{"formula": "monoclinic HfO₂", "case": "pair made of a Sc dopant on a Hf site and a Cu interstitial, charge -1, spin 1/2, about C1 symmetry, nucleus: Cu with 3 O at 1.94 to 2.27 Å, 1 Sc at 2.58 Å and 3 Hf at 2.58 to 2.75 Å, part of the defect and with the most spin", "xc": "r²SCAN on HSE06 geometries", "remark": "this charge is never the stable one", "spin-up minus spin-down electron count in the atom's Voronoi cell [electrons]": 0.264}
{"formula": "InP (indium phosphide)", "case": "pair made of a P-on-In antisite defect and a Si dopant on an In site, charge +2, spin 1/2, about Cs symmetry, nucleus: P with 1 Si at 2.29 Å and 3 In at 2.62 Å, 3.78 Å from the atom with the most spin", "xc": "DD-PBE0 on HSE06 geometries", "spin-up minus spin-down electron count in the atom's Voronoi cell [electrons]": 0.034}
{"formula": "HfZrO₄ (hafnium zirconium oxide)", "sg": "Pc, monoclinic", "case": "pair made of an Y dopant on a Zr site and a H interstitial, polar orthorhombic phase, Hf and Zr in alternate (001) planes, charge -1, spin 1/2, about C1 symmetry, nucleus: Zr with 7 O at 2.11 to 2.28 Å and 1 H at 2.50 Å, with the most spin", "xc": "DD-PBE0 on HSE06 geometries", "remark": "this charge is never the stable one", "spin-up minus spin-down electron count in the atom's Voronoi cell [electrons]": 0.360}
{"formula": "hexagonal La2O3", "sg": "P-3m1", "case": "F on O's site next to a vacancy of La, charge -3, spin 1/2, on the O site with 4 La at a mean 2.39 Å, about Cs symmetry, nucleus: La with 7 O at 2.32 to 2.72 Å, 6.75 Å from the atom with the most spin", "xc": "PBEsol on HSE06 geometries", "spin-up minus spin-down electron count in the atom's Voronoi cell [electrons]": 0.008}
{"formula": "GaN (gallium nitride)", "case": "pair made of a Mn dopant on a Ga site and a F interstitial, charge +1, spin 1, about Cs symmetry, nucleus: F with 1 Mn at 1.85 Å and 2 Ga at 2.03 Å, part of the defect, 1.85 Å from the atom with the most spin", "xc": "r²SCAN on HSE06 geometries", "remark": "may be spin-contaminated", "spin-up minus spin-down electron count in the atom's Voronoi cell [electrons]": 0.002}
{"formula": "bixbyite In₂O₃", "sg": "Ia-3, cubic", "case": "pair made of a Zn dopant on an In site and a Zn dopant on an In site, charge -1, spin 1/2, on the In site with 6 O at a mean 2.18 Å and the In site with 6 O at a mean 2.19 Å, about C1 symmetry, nucleus: Zn with 6 O at 2.07 to 2.25 Å, part of the defect, 2.07 Å from the atom with the most spin", "xc": "DD-PBE0 on HSE06 geometries", "remark": "this charge is never the stable one", "spin-up minus spin-down electron count in the atom's Voronoi cell [electrons]": 0.004}
{"formula": "monoclinic ZrO₂", "case": "pair made of a Hf dopant on a Zr site and a N dopant on an O site, charge 0, spin 1/2, on the O site with 3 Zr at a mean 2.09 Å, about C1 symmetry, nucleus: Hf with 6 O at 2.04 to 2.24 Å and 1 N at 2.11 Å, part of the defect, 2.11 Å from the atom with the most spin", "xc": "PBEsol on HSE06 geometries", "remark": "this charge is never the stable one", "spin-up minus spin-down electron count in the atom's Voronoi cell [electrons]": -0.002}
{"formula": "AlN (aluminum nitride)", "case": "pair made of a C dopant on a N site and a Hf dopant on an Al site, charge -1, spin 1/2, about Cs symmetry, nucleus: Hf with 1 C at 2.05 Å and 3 N at 2.06 to 2.14 Å, part of the defect and with the most spin", "xc": "PBEsol on HSE06 geometries", "spin-up minus spin-down electron count in the atom's Voronoi cell [electrons]": 0.216}